Simulation summary

PBE+D3(BJ) predicts that an ultrathin sheet of As1 P1 (C2) (2 layers) has an electron affinity χ of 4.12 eV.

GGA-PBEsol predicts that a (10-10) slab of B4 MgO (11.4 Å film) has an electron affinity χ of 2.60 eV. As measured, MgO (Fm-3m) has an electron affinity of 1 eV.

GGA-PBE gives a (11-20) slab of Cs2 O1 (R-3m) (4.3 Å film) an electron affinity χ of 1.35 eV. As measured, Cs2 O1 (R-3m) has an electron affinity of 0.6 eV (approximate).

LDA gives an ultrathin sheet of ordered Hf0.5Zr0.25Ti0.25S2 (C2/m) (2 layers) an electron affinity χ of 5.92 eV.

r²SCAN predicts that a (110) slab of half-Heusler TiNiSi (9.9 Å film) has an electron affinity χ of 4.10 eV.

HSE predicts that a sheet of WMoS4 (C2/m) (1 layer) has an electron affinity χ of 3.84 eV.

GGA-PBEsol gives a (001) slab of columbite TiO2 (9.8 Å film) an electron affinity χ of 4.48 eV. Experiment gives TiO2 (rutile, P42/mnm) an electron affinity of 4 eV.

PBE+D3(BJ) predicts that a sheet of WMoSe4 (C2/m) (1 layer) has an electron affinity χ of 3.65 eV.

GGA-PBE predicts that an ultrathin sheet of Mo1 O8 Te1 Zr1 (P3m1) (1 layer) (remark: doubtful) has an electron affinity χ of 5.84 eV.

GGA-PBEsol gives a (110) slab of zincblende GaP (F-43m) (7.8 Å film) an electron affinity χ of 4.03 eV. Experimentally, it has an electron affinity of 3.45 eV (single crystal, (110) face, cleaved surface, approximate preliminary value, photoemission).

r2SCAN+D4 predicts that an ultrathin sheet of ordered GaTe0.5Se0.5 (R3m) (3 layers) (remark: doubtful) has an electron affinity χ of 3.65 eV.

HSE predicts that an ultrathin sheet of Janus SnSSe (2 layers) (remark: doubtful) has an electron affinity χ of 4.88 eV.

GGA-PBEsol predicts that a (010) slab of Al1 Ga1 S3 (Cc) (9.6 Å film) has an electron affinity χ of 4.31 eV.

GGA-PBE predicts that a (11-20) slab of ordered Mg0.5Zn0.5S0.5Se0.5 (P3m1) (6.1 Å film) has an electron affinity χ of 3.43 eV.

HSE06@PBE gives a (11-20) slab of Cd2 I1 P1 (P3m1) (4.3 Å film) an electron affinity χ of 3.12 eV.

GGA-PBE predicts that a (10-10) slab of wurtzite BN (8.8 Å film) has an electron affinity χ of 2.58 eV. Experiment gives BN (cubic, F-43m) an electron affinity of -0.3 eV.